Task: estimate the a collision-limit estimate on ωB97M(2)//PBE0-D3(BJ) with Lindemann falloff result for the gas-phase reaction Zn(C2H5)(acac) → Zn(C2H5) + acac (acac: acetylacetonate) (remark: not checked against measurements).
Answer: log10 of an upper bound on the rate constant in s⁻¹ (300 °C, in 100 Pa of N2) -17.3